DFT results

| Compound | Symmetry | Case | Functional | Result | measured |
|---|---|---|---|---|---|
| Ba5ZnIr4O18 | No. 1 | - | r²SCAN | density 6.96 g/cm³; cohesive energy 4.98 eV/atom | - |
| La11Au12Bi16As | P1 | - | GGA-PBEsol | net magnetic moment 0.00 μB/atom | - |
| chalcopyrite zinc tin phosphide | No. 122 | spin-restricted | r²SCAN | density 4.52 g/cm³; cohesive energy 3.15 eV/atom | ZnSnP2 (chalcopyrite, I-42d): density = 4.53 g/cm³ (from lattice constants) |
| Mg2MnSbO6 | No. 1 | - | r2SCAN+U | density 5.03 g/cm³; energy above competing phases 30 meV/atom | - |